DFT results

massicot (lead(II) oxide) (initial space group Pca2_1) was studied in r²SCAN+rVV10 (remark: doubtful: it includes the strain energy of another functional's geometry), where its energy per atom referenced to the Pbcm structure equals -0.010 meV per atom.